Computed values

[PBEsol + defect scattering theory] pentatungsten trisilicide [I4/mcm, no. 140], interstitial chlorine (remark: not checked against measurements; a host atom left its site as it relaxed; spin-orbit coupling would change it): orientationally averaged specific residual resistivity (dilute limit) = 68.3 μΩ cm per at.%